Computed values

bare Mo(110), surface Mo atom (bonded to 10 Mo, and to Si and C of the adsorbate; 0.1 Å above the adsorbate-free surface's top heavy atom) beside the adsorbed product of the step SiMe3* → SiMe2* + Me* (earlier: SiMe3(NMe2) dissociates at its bond to NMe2), coverage 0.89 per nm² / r2SCAN+rVV10 (remark: the product may have lower forms) / lower end of the Mo–Mo bond-length range 2.66 Å / largest bond length d(Mo–Mo) 3.21 Å / surface–adsorbate Mo–Si bond length 2.65 Å / surface–adsorbate Mo–C bond length 2.68 Å